{"compound": "Co1 Ga1 Ru1 Zr1", "space_group": "F-43m, #216", "method": "optPBE-vdW", "remark": "without LO-TO splitting", "top optical phonon [cm⁻¹]": 217}
{"compound": "Ge2S3H2", "space_group": "R-3", "system": "+0.75% biaxial strain in the (0001) plane", "method": "MN12-SX", "computed smallest direct gap [eV]": 3.319}
{"compound": "Ca7Bi3O2", "space_group": "I4/mmm", "system": "+2.4% biaxial strain in the (001) plane", "method": "MS-PBEl", "density of states within about 0.4 eV of the Fermi level [states/eV per atom]": 0.394}
{"compound": "Au1 La3 N3", "space_group": "P4/mmm, #123", "system": "+2.25% [100] uniaxial strain, lateral dimensions fixed", "method": "r2SCAN+SOC", "density of states within about 0.2 eV of the Fermi level [states/eV per atom]": 0.259, "energy relative to the unstrained cell [meV/atom]": 5.607, "uniaxial stress, positive in tension [GPa]": 4.242}